DFT results

| Crystal | Symmetry | Theory | Calculated smallest direct gap [eV] |
|---|---|---|---|
| NaKSeO4 | I-4 | DD-r2SCANH | 9.217 |